DFT results

## orthorhombic Ca2YC6 (calcium yttrium carbide) (space group Immm)
r²SCAN, for the best-conducting or the mean polarisation results
threshold energy for interband transitions to give ε″ = 1 (most conductive or averaged polarisation): 3.30 eV
Epl of the lowest plasmon mode (best-conducting or average polarization): 2.07 eV

## Rh2P (space group Fm-3m)
DFT-r2SCAN results
E_f: -0.84 eV per atom

## hexagonal intermetallic Ta5Nb2 (space group P6/mmm), (10-12) surface
DFT-r2SCAN results
E_vac − EF: 3.94 eV

## tetragonal Be2GeSiN4 (space group I-4)
an optimally tuned hybrid (PBE-based, with a spin-orbit correction) results
calculated Eg^dir − Eg (optimally tuned hybrid): 0.12 eV

## TaOBr3 (space group P21/m)
DFT-PBEsol results
G: 7 GPa
elastic modulus: 18 GPa

## cubic AgSe (silver selenide) (space group F-43m)
DFT-r2SCAN results
theoretical density: 6.02 g/cm3
formation energy with respect to competing phases: 189 meV atom⁻¹
cohesive energy per atom: 2.62 eV per atom
N(EF): 0.92 per eV per atom

## triclinic Ge5Si11 (space group P1)
DFT-HSE06 results
calculated E_gap: 1.08 eV

## KTi2SbO6 (space group Pma2)
DFT-HSE06 results
calculated E_gap: 3.60 eV

## Sr3PbSeS3 (space group P4/mmm)
G₀W₀@r²SCAN, with spin-orbit coupling where it matters, at 300 K results
DOS mass of holes mdh from G0W0 quasiparticle bands: 0.76 mₑ

## tetragonal Cs2MgGeTe4 (space group I-42m)
r²SCAN+rVV10 results
theoretical density: 4.82 g/cm3
formation energy with respect to competing phases: 4 meV atom⁻¹
cohesive energy per atom: 3.06 eV per atom

## CsPr2LuI2O12 (space group P-3)
r²SCAN0 results
theoretical density: 5.87 g/cm3
formation energy with respect to competing phases: 30 meV atom⁻¹

## rhombohedral nitrogen trifluoride (space group R3m)
DFT-HSE06 results
calculated E_gap: 9.02 eV

## rhombohedral Ca2Pt3O8 (calcium platinum oxide) (space group R-3m)
DFT-r2SCAN results
theoretical density: 7.67 g/cm3
formation energy with respect to competing phases: -19 meV atom⁻¹
cohesive energy per atom: 4.92 eV per atom

## HfNiSi (space group P-62m)
DFT-r2SCAN results
total magnetic moment per atom: 0.00 Bohr magnetons per atom

## hexagonal YAlGe (yttrium aluminum germanide) (space group P63/mmc), (10-14) surface
DFT-r2SCAN results
E_vac − EF: 4.12 eV

## BiCuTe2 (space group R3m)
DFT-HSE06 results
volume per atom: 30.3 A^3/atom

## rhombohedral Zr3O (zirconium oxide) (space group R-3c)
DFT-r2SCAN results
G: 64 GPa
elastic modulus: 166 GPa

## trigonal AgScSe2 (silver scandium selenide) (space group P-3m1)
AMSET without the carriers' screening of phonons (r²SCAN's bands fitted to HSE06's, with spin-orbit coupling) results
Fröhlich scattering fraction for holes in the impurity-free crystal at 300 K: 98 %
thermoelectric power factor (PF) anisotropy ratio, best/worst axis, with hole doping optimized for the best axis (AMSET, T = 300 K): 2.1
(S²σ)_max for hole doping along the highest-PF axis (AMSET, T = 300 K): 3.5 μW/(cm K²)
AMSET-predicted p-type electrical conductivity at a carrier density of 10¹⁹ cm⁻³ and T = 300 K: 110 S/cm
AMSET-calculated mobility at 300 K for a hole concentration of 10¹⁹ cm⁻³: 69 cm2/V·s

## CaAs2O6 (space group P-31m)
DFT-HSE06 results
calculated min. direct gap: 6.01 eV
calculated E_gap with SO coupling: 5.71 eV

## rhombohedral RaNiO3 (radium nickel oxide) (space group R-3m)
DFT-r2SCAN results
G: 63 GPa
elastic modulus: 159 GPa

## ZnGa2Te2Se2 (space group C2)
r²SCAN, static, by perturbation theory results
static Kurtz–Perry effective NLO coefficient dKP: 55.85 pm/V
maximum static SHG coefficient for parallel polarizations: 90.25 pm/V

## Th4OsCSb2 (space group P-3m1), (10-12) surface
DFT-r2SCAN results
surface formation energy: 0.95 J m⁻²

## Ga3Si6P3N16 (space group P1)
DFT-r2SCAN results
B0: 221 GPa

## rhombohedral WTe3O12 (space group R-3), temperature: 300, mass of: W, mass: 127.6
Boltzmann equation in PET-MAD, on a structure that the potential relaxed and DFT didn't, with W's mass set to 127.6 results
relative coherence contribution to the lattice thermal conductivity at 300 K (BTE, machine-learned potential, mass of one element modified): 3.00 %
four-phonon scattering fraction for heat-carrying phonons at 300 K (BTE, MLIP, one element's mass changed): 3.0 %
mean free path above which phonons carry half of the heat at 300 K (Boltzmann transport equation, machine-learned potential, altered mass for one element): 63.5 nm
a-axis phonon thermal conductivity κph at T = 300 K (Boltzmann transport, machine-learned force field, one element's mass artificially changed): 28.84 W m⁻¹ K⁻¹
κL along b at 300 K (BTE, MLIP, one element's mass modified): 28.84 W m⁻¹ K⁻¹
lattice thermal conductivity along the c axis at 300 K (BTE, machine-learning potential) with the atomic mass of one element changed: 38.26 W m⁻¹ K⁻¹